Computed values

Zr2TiC3 (Immm) was studied in DFT-PBE, where its formation energy per atom equals -0.85 eV per atom.

Within PET-OMat-S (machine-learned potential), Cs9K3In2As6 (Pm) is found to have a formation energy per atom of -0.39 eV per atom.

Sn3Ge3Si2 (Fmm2) was studied in optB88-vdW, where its formation energy per atom equals 0.09 eV per atom.

A15 V3Ga (Pm-3n) was studied in BLYP (remark: doubtful: it includes the strain energy of another functional's geometry), where its formation energy per atom equals -0.10 eV per atom.

Within DFT (LDA), a sheet of α-germanium selenide (layer number N = 1) is found to have a formation energy per atom of -0.13 eV per atom.

Within DFT-r2SCAN, GaAl5Sb4As2 (Pm) is found to have a formation energy per atom of -0.35 eV per atom.

MoSeTe (Pnma) was studied in rVV10, where its formation energy per atom equals -0.37 eV per atom.

Ru3Co (C2/m) was studied in DFT (LDA) (remark: doubtful: it includes the strain energy of another functional's geometry), where its formation energy per atom equals 0.06 eV per atom.

Within DFT-PBE, Gd4Lu3ScO12 (P-1) (remark: doubtful) is found to have a formation energy per atom of -3.44 eV per atom.

Within DFT-PBEsol, HfZrSi2O8 (I-4m2) is found to have a formation energy per atom of -3.28 eV per atom.

A sheet of Nb2W2MoS10 (Cm) (layer number N = 1) was studied in rVV10, where its formation energy per atom equals -0.93 eV per atom.

HfTaS2Se2 (P2/m) was studied in DFT (LDA) (remark: doubtful: it includes the strain energy of another functional's geometry), where its formation energy per atom equals -1.30 eV per atom.

Pt2HgTe3 (P-3m1) was studied in PW91, where its formation energy per atom equals -0.26 eV per atom.

Within DFT (LDA), Sn2GeSSe5 (Cm) (remark: doubtful: it includes the strain energy of another functional's geometry) is found to have a formation energy per atom of -0.29 eV per atom.

Within rSCAN, Ca8Bi3SbO2 (Amm2) (remark: doubtful: it includes the strain energy of another functional's geometry) is found to have a formation energy per atom of -1.75 eV per atom.

niobium diselenide (P6_3/mmc) was studied in PET-MAD-S 1.6 (machine-learned potential) (remark: doubtful: it includes the strain energy of another functional's geometry), where its formation energy per atom equals -0.97 eV per atom.

Within SCAN, Sn2Ta2O7 (Fd-3m) (remark: doubtful: it includes the strain energy of another functional's geometry) is found to have a formation energy per atom of -2.37 eV per atom.

defect chalcopyrite zinc gallium telluride was studied in PET-OMAD-S (machine-learned potential), where its formation energy per atom equals -0.33 eV per atom.

Within DFT-PBE, YAl4N5 (C2/m) (remark: doubtful: it includes the strain energy of another functional's geometry) is found to have a formation energy per atom of -1.12 eV per atom.

Within PET-OMat-S (machine-learned potential), WCrP2 (P3m1) is found to have a formation energy per atom of -0.44 eV per atom.

Within PET-OMat-S+D3(BJ) (machine-learned potential), AsSbSe2Te (R3m) is found to have a formation energy per atom of -0.12 eV per atom.

Ti4Ge2Ni5Si (C2) was studied in MACE-MPA-0 (machine-learned potential), where its formation energy per atom equals -0.41 eV per atom.

CdZnSe2 (Pmc2_1) was studied in DFT-r2SCAN (remark: doubtful: it includes the strain energy of another functional's geometry), where its formation energy per atom equals -0.79 eV per atom.

Ni3Sn2Sb2 (C2/m) was studied in DFT-r2SCAN (remark: doubtful: it includes the strain energy of another functional's geometry), where its formation energy per atom equals -0.14 eV per atom.

SbGaSe2Te (Pm) was studied in PBE+D3(BJ), where its formation energy per atom equals -0.26 eV per atom.

Within DFT-PBE, a sheet of ZrPtS2Te2 (Pm) (layer number N = 1) (remark: doubtful: it includes the strain energy of another functional's geometry) is found to have a formation energy per atom of -0.71 eV per atom.

Within SevenNet-0 (machine-learned potential), InTiF4 (P-43m) is found to have a formation energy per atom of -2.65 eV per atom.

ZnSiCS (R3m) was studied in DFT (LDA) (remark: doubtful: it includes the strain energy of another functional's geometry), where its formation energy per atom equals -0.23 eV per atom.

Cd3InGaSnO8 (Cm) was studied in DFT (LDA), where its formation energy per atom equals -1.70 eV per atom.

alpha-nickel(II) sulfide (P6_3/mmc) was studied in WC (remark: doubtful: it includes the strain energy of another functional's geometry), where its formation energy per atom equals -0.37 eV per atom. Experimentally, it has a formation enthalpy of -0.481 eV/atom (NiAs type, 298 K).

BaSrTi2Te6 (P-6m2) was studied in LAK (remark: doubtful: it includes the strain energy of another functional's geometry), where its formation energy per atom equals -1.00 eV per atom.

LuYO3 (C2/m) was studied in TPSS (remark: doubtful: it includes the strain energy of another functional's geometry), where its formation energy per atom equals -3.63 eV per atom.